## strontium bismuth oxide Sr4Bi2O in I4mm, (100)-oriented surface, 7.5 Å slab
r²SCAN results
mean distance to the nearest neighbour: 2.818 Å
distance between the film's outermost nuclei: 5.509 Å
shortest distance between two atoms: 2.469 Å

## Au-Pd-In-Sn compound AuPd2InSn2 in P-3m1, (10-10)-oriented surface, 11.9 Å slab
r²SCAN results
mean distance to the nearest neighbour: 2.724 Å
distance between the film's outermost nuclei: 9.946 Å
shortest distance between two atoms: 2.619 Å